Calculated properties

With r2SCANh, we obtain for Ba15PbZr12Ti4O48 in R3m a magnetic moment per atom of 0.00 μB per atom.
With r²SCAN, we obtain for the (110) surface of CaZrGeO5 in P-1 an E_surf of 0.87 J m⁻².
Calculations on Li5NiNb6O18 in P3 with r²SCAN yield a cell volume per atom of 10.6 Å³/atom.
Calculations on Bi2CdTiO6 in R3 with HSE yield a theoretical band gap of 3.86 eV.